Simulation summary

cubic AlAs (aluminum arsenide) (F-43m), under a constant hydrostatic pressure of 8 GPa, in shear on (111) along [11-2], other stresses relaxed, stress and strain counted from the hydrostatic state / r2SCAN meta-GGA / shortest Al-As distance (among the unstrained crystal's neighbours, at the highest stress) 2.38 Å / longest Al-As distance (among the unstrained crystal's neighbours, at the highest stress) 2.42 Å